{"compound": "InGaZnO4 quenched into the amorphous state at 3 K ps⁻¹", "system": "O atom (bonded to 2 In and 1 Ga; 3.92 Å from the defect) at an O vacancy holding two H (charge +2; as one H on metal and a hydroxyl; the missing O was bonded to 3 In and 1 Zn; nearest metals In at 2.1 Å, In at 2.1 Å, In at 2.6 Å, Zn at 2.7 Å and Ga at 3.2 Å)", "method": "HSE06 on r2SCAN geometries", "remark": "such values missed their lab check; a learned potential made the glass", "¹⁷O quadrupole coupling C_Q (eQV_zz/h) [MHz]": 6.10}